Computed values

At the GFN1-xTB (tight binding) level, SnGeSi8C10 in Pm (+1.8% shear strain between [001] and [010]) shows an electron effective mass of 0.49 electron masses.
At the DFT-PBE level, Ba1 O6 Sr1 Ta1 Tb1 in #216 shows a volume of 15.4 Å³ per atom.
According to GLLB-SC, hexagonal germanium(IV) oxide (remark: doubtful) has a hole mass (harmonic mean over directions) of 4.505 m_e.
According to DFT-PBEsol, Ba3 O9 Ti2 Zr1 in #123 (+1.5% (100) biaxial strain) has an electron effective mass of 0.64 electron masses.
According to rVV10, ordered Mo0.5W0.5Te2 in #12 (-1.5% [010] uniaxial strain) has a longest distance from Mo to its first shell of neighbours of 2.772 Å.
According to PET-OMat-S (machine-learned potential), V3Mn in Cmmm has a formation energy of -0.10 eV per atom.
According to PET-OMat-S (machine-learned potential), t-hafnium(IV) oxide has a lowest optical phonon at the zone centre (negative if imaginary) of 54.95 cm⁻¹.
According to DFT-PBEsol, Al2 Mg1 S2 Se2 in #109 has an electron effective mass of 0.37 electron masses.